With DD-r2SCANH with spin-orbit coupling, we obtain for monoclinic SnZn2GeN4 [#7] a theoretical bandgap of 2.45 eV.